Calculated properties

RbCuHf<sub>2</sub>Te<sub>5</sub> (Cmcm, orthorhombic)
functional: DFT-r2SCAN
computed VBM–CBM gap: 0.13 eV

MgTa<sub>2</sub>S<sub>4</sub> (C2/m, monoclinic)
functional: DFT-r2SCAN
formation energy: -1.31 eV per atom

Tl5Se2Cl (I4/mcm)
functional: DFT-HSE06
computed VBM–CBM gap: 0.35 eV

lithium nickel vanadate (Cmcm, orthorhombic)
functional: r2SCAN+U
atomic volume: 10.5 Å3/atom

CsCrBrCl<sub>2</sub> (I4/mcm, tetragonal)
functional: r2SCAN+U+rVV10 fit to orders, mean field
mean-field Curie temperature from energy mapping: 323 K

KIrTe<sub>2</sub> (R-3m, rhombohedral)
functional: DFT-PBE
atomic volume: 28.8 Å3/atom

Ta<sub>2</sub>CoB<sub>2</sub> (P4/mbm, tetragonal)
functional: DFT-PBE
maximum local magnetic moment: 1.12 Bohr magnetons
volume magnetization μ<sub>0M</sub>: 0.00 T
absolute spin polarisation at the Fermi level: 0.0 %
energy of the lowest non-ferromagnetic order relative to the ferromagnetic state: -13 meV per magnetic atom

NbPdSi (Pnma, orthorhombic)
functional: DFT-r2SCAN
atomic volume: 15.1 Å3/atom

FeGeO3 (Cc)
functional: r2SCAN+U
maximum local magnetic moment: 3.38 Bohr magnetons
volume magnetization μ<sub>0M</sub>: 0.00 T
energy of the lowest non-ferromagnetic order relative to the ferromagnetic state: -14 meV per magnetic atom

KCdScTe<sub>3</sub> (Cmcm, orthorhombic)
functional: DFT-r2SCAN
net spin moment: 0.00 μB/atom

RbAlS<sub>2</sub> (C2/c, monoclinic)
functional: r2SCAN+rVV10
atomic volume: 27.5 Å3/atom

Mg<sub>4</sub>CoO<sub>5</sub> (I4/m, tetragonal), double counting: following, kelvin: 600
functional: PBEsol+DMFT at 600 K, paramagnetic
paramagnetic DFT+DMFT gap: 5.0 eV
maximum persistent local magnetic moment along one axis in the paramagnetic state (DMFT): 2.9 Bohr magnetons
maximum instantaneous local moment along a single axis (DMFT): 2.90 Bohr magnetons